First-principles data

Langmuir–Hinshelwood reaction of Ta(CH3)3Cl2* with H* yielding Ta(CH3)2Cl2* and CH4* on N-terminated epsilon-TaN(10-11) by optB88-vdW//rev-vdW-DF2 (remark: the same calculation in rev-vdW-DF2 missed its lab check; a lower path, on which other bonds change too, may exist; a much lower path may exist) → activation barrier from reactants adsorbed at infinite separation 1.80 eV
wurtzite ZnO in P63mc, Cu on Zn's site next to interstitial H, charge +1, spin 1/2, about Cs symmetry, nucleus: O with 1 Cu at 1.84 Å and 3 Zn at 1.98 to 2.02 Å, 1.84 Å from the atom with the most spin, mean of 2 alike by DD-PBE0 on HSE06 geometries → ¹⁷O isotropic hyperfine coupling constant -14.4 MHz, ¹⁷O axial hyperfine parameter b with A∥ = a + 2b -14.2 MHz, ¹⁷O nuclear quadrupole coupling e²Qq/h -1.52 MHz, Voronoi atomic spin population ρ 0.079 electrons
the reaction BC* → B* + C* on Rh(111) by rev-vdW-DF2 (remark: not checked against measurements) → Δ_rE for separately adsorbed species -0.29 eV
HfF4(100) with a single HfF4 unit added, reaction Hf* + F* + Sn(acac)2(g) → Hf(acac)* + SnF(acac)(g) at the added Hf atom (originally bonded to 6 F), 1.52 nm² cell by r²SCAN+rVV10 (remark: not checked against measurements) → reaction energy for uptake of the ligand -1.26 eV
amorphous InGaZnO4 (cooled at 270 K/ps), O atom (bonded to 2 In and 1 Ga; 3.67 Å from the defect) at an O vacancy (charge +2; the missing O was bonded to 1 In and 3 Zn; nearest metals Zn at 1.9 Å, Zn at 2.1 Å, In at 2.6 Å, Zn at 2.9 Å and Ga at 3.3 Å) by HSE06 on r²SCAN geometries (remark: such values missed their lab check; a learned potential made the glass; includes a lasting rearrangement of the glass) → ¹⁷O quadrupole coupling C_Q (eQV_zz/h) 4.64 MHz
gaseous Ir(EtCp), name: (ethylcyclopentadienyl)iridium by binary-encounter-Bethe (BEB) theory on Hartree-Fock orbitals with an ωB97M-V threshold (remark: not checked against measurements; Hartree-Fock's electronic state may differ from DFT's) → k_iz (Maxwellian, T_e = 2 eV) 1.7e-15 m³/s, k_iz (Maxwellian, T_e = 3 eV) 8.6e-15 m³/s, k_iz (Maxwellian, T_e = 5 eV) 4.1e-14 m³/s, k_iz (Maxwellian, T_e = 10 eV) 1.8e-13 m³/s
gaseous AlH2(hmds), name: (bis(trimethylsilyl)amido)dihydridoaluminium by ωB97X-D3(BJ) → ZPVE 6.656 eV
gaseous InMeBr2⁺, doublet, cation of: dibromo(methyl)indium by ωB97X-D3(BJ) → In-C internuclear distance 2.095 Å, In–Br distance (center to ligand) 2.506 Å, Br–In–Br interatomic angle 71 °, smallest angle subtended at indium by its bromine and carbon neighbours 144 °, widest angle at indium between In–Br and In–C bonds 145 °
diamond cubic silicon, O–H defect pair (O(i)–H(i)), in its lowest form at each charge by r2SCAN → relaxation volume for q = -1, E_F at the VBM 11.8 Å3, relaxation volume ΔV_rel of the -1 charge state, Fermi energy at the conduction band edge 14.6 Å3, biaxial strain coefficient of the formation energy ((001) plane, tensile strain positive) in charge state -1, Fermi energy at the valence-band maximum -90 meV/%, dE_f/dε for uniaxial stress ∥ [110] (ε > 0 in tension, q = -1, E_F = E_VBM, min. over orientations) -75 meV/%, max. dE_f/dε over orientations (uniaxial stress ∥ [110], tensile ε > 0, q = -1, E_F = E_VBM) -9 meV/%
amorphous SiO2 with 4.1 OH per nm², reaction O-H* + HfCp(NMe2)3 → O-Hf(C5H5)(NMe2)2* + HNMe2 (HfCp(NMe2)3 = (cyclopentadienyl)tris(dimethylamido)hafnium) at a full inhibitor layer of butanoic acid (bound by nPrCOOH + OH* → C4H7O2* + H2O; 3.4 per nm²), less one molecule per cell,, 1.45 nm² cell by r²SCAN+rVV10 (remark: not checked against measurements; one patch of a glass that a learned potential made; the slab has a lower form) → reaction energy from the separated reactants to the adsorbed products -2.19 eV
wurtzite AlN in P63mc, Ce on Al's site, charge +1, no free-carrier scattering, averaged over directions by HSE06 (partly with r²SCAN force constants) + T-matrix and Boltzmann transport (remark: the same calculation in r2SCAN missed its lab check on dopants that give free carriers; the defect's scattering is probably a little low) → concentration of defects at which the phonon thermal conductivity at room temperature falls by 10% 1.6e+18 per cm³, concentration of defects at which the phonon thermal conductivity at room temperature falls by 50% 3.7e+19 per cm³
single Cr atom on suspended graphene with a one-ring pore (six C atoms removed) and N substituted at its 6 rim sites by RPBE on r²SCAN+rVV10 geometries (remark: the same calculation in r2SCAN+rVV10 missed its lab check) → E_bind at the most favourable binding site, free-atom reference, positive when bound 3.90 eV, energy relative to an adatom on the pristine sheet at its deepest site -3.95 eV